Simulation summary

[DFT-r2SCAN] Pt6SrB4(10-10) slab in P-3m1, No. 164: surface energy = 1.1 J/m²
[r2SCAN+rVV10] ZnCuAgGeTe4(1 0 3) slab in I-4, No. 82: surface energy = 0.5 J/m²
[DFT-r2SCAN] Co16Si15Bi(1 1 1) slab in Fm-3m, No. 225 (remark: perhaps lowered by a distortion): surface energy = 0.8 J/m²
[DFT-r2SCAN] FeNb4P(1 1 1) slab in I422, No. 97: surface energy = 2.5 J/m²
[DFT-r2SCAN] Zn3Rb2O4(2 0 -1) slab in C2/c, No. 15: surface energy = 0.6 J/m²
[r2SCAN+rVV10] Cu3KS2(0 0 1) slab in C2/m, No. 12: surface energy = 0.5 J/m²
[r2SCAN+rVV10] Li3Sb17S27(1 0 0) slab in P1, No. 1: surface energy = 0.3 J/m²
[DFT-r2SCAN] PtNd2O4(1 1 1) slab in Cmce, No. 64: surface energy = 1.3 J/m²
[DFT-r2SCAN] Zr3As(1 1 0) slab in P42/n, No. 86: surface energy = 1.7 J/m²
[DFT-r2SCAN] MgLi2GeTe4(1 0 1) slab in I-4, No. 82 (remark: may be polar): surface energy = 0.4 J/m²
[DFT-r2SCAN] NbThN3(0 1 0) slab in Cmcm, No. 63: surface energy = 0.8 J/m²
[DFT-r2SCAN] Ti2HfO(1 3 0) slab in Cmmm, No. 65: surface energy = 2.3 J/m²